When substitutional hafnium on the yttrium site in cubic yttrium(III) oxide (Y site with 6 O ligands, mean bond length 2.28 Å, net spin moment 1 μB when the charge is 0 and 0 μB when it is -1, metastable geometry at charge 0) is calculated with HSE06 (remark: a lower electronic state was found; the host also self-traps holes; such energies were too low in their lab check), the vertical optical emission energy, defect to valence band, charge -1 before capture is 4.07 eV.

When Ca on Ga's site next to P on N's site in wurtzite GaN in P63mc (net spin 0 μB at charge +3 and 1 μB at charge +2, in a metastable form at charge +3) is calculated with r²SCAN (remark: it has rearranged away from the named sites; one charge is never the lowest (negative U); the same atoms are lower as another defect; one charge would lose its carrier to a band; such energies were too low in their lab check), the classical (Franck-Condon) emission energy for radiative electron capture at charge +3 is 2.18 eV and the vertical optical transition energy for hole ionization at q = +3 is 0.19 eV.

When aluminum on the nitrogen site in aluminum nitride (AlN) (total magnetic moment 1 μB for q = -1 and 0 μB for q = -2) is calculated with r²SCAN (remark: such energies were too low in their lab check), the classical (Franck-Condon) emission energy for radiative electron capture at charge -1 is 0.09 eV, the vertical photoionization energy for electron emission from charge state -2 is 1.40 eV, the vertical optical emission energy, defect to valence band, charge -2 before capture is 3.51 eV and the vertical optical transition energy for hole ionization at q = -1 is 4.82 eV.

We ran HSE06 on substitutional vanadium on the aluminum site in α-aluminium oxide in R-3c (total magnetic moment 1 μB for q = +1 and 2 μB for q = 0) (remark: such energies were too low in their lab check) and found that its classical (Franck-Condon) emission energy for radiative electron capture at charge +1 is 4.16 eV, its vertical photoionization energy for electron emission from charge state 0 is 6.62 eV, its vertical optical emission energy, defect to valence band, charge 0 before capture is 1.49 eV and its vertical optical transition energy for hole ionization at q = +1 is 3.96 eV.

When Hf on Ga's site next to a vacancy of O in beta-Ga2O3 in C2/m (on the Ga site with 6 O neighbours at a mean 2.00 Å and the O site with 4 Ga neighbours at a mean 2.01 Å, net spin 1 μB at charge +2 and 0 μB at charge +1, in a metastable form at charge +2 and +1) is calculated with HISS (remark: one charge is never the lowest (negative U); the pair isn't bound at some charges; the host also self-traps holes; such values missed their lab check), the vertical optical emission energy, defect to valence band, charge +1 before capture is 1.64 eV and the vertical optical transition energy for hole ionization at q = +2 is 4.35 eV.

When substitutional silicon on the hafnium site complexed with an oxygen monovacancy in monoclinic hafnium dioxide (O site with 3 Hf ligands, mean bond length 2.08 Å, net spin moment 0 μB when the charge is -2 and 1 μB when it is -3, metastable geometry at charge -3) is calculated with HISS (remark: a lower electronic state was found; it has rearranged away from the named sites; one charge is never the lowest (negative U); the host also self-traps holes; such values missed their lab check), the vertical optical emission energy, defect to valence band, charge -3 before capture is 5.00 eV.

We ran HSE06 on substitutional nitrogen on the oxygen site in ordered Hf0.5Zr0.5O2 in Pc (Hf2Zr2-coordinated O site (⟨d⟩ 2.19 Å), then after e⁻ capture a Hf2Zr2-coordinated O site (⟨d⟩ 2.19 Å), net magnetization 0 μB at charge +5, 1 μB at charge +4, charge +4 in a metastable form) (remark: it has rearranged away from the named sites; one charge is never the lowest (negative U); an unsure charge correction; a lower structure may be missing; the host also self-traps holes; such energies were too low in their lab check) and found that its vertical optical emission energy, defect to valence band, charge +4 before capture is 2.53 eV and its vertical optical transition energy for hole ionization at q = +5 is 5.09 eV.

When substitutional tin on the phosphorus site in gallium(III) phosphide (GaP) (total magnetic moment 1 μB for q = 0 and 0 μB for q = -1) is calculated with DD-r2SCAN (remark: such values missed their lab check), the classical (Franck-Condon) emission energy for radiative electron capture at charge 0 is 1.51 eV, the vertical photoionization energy for electron emission from charge state -1 is 1.95 eV, the vertical optical emission energy, defect to valence band, charge -1 before capture is 0.40 eV and the vertical optical transition energy for hole ionization at q = 0 is 0.84 eV.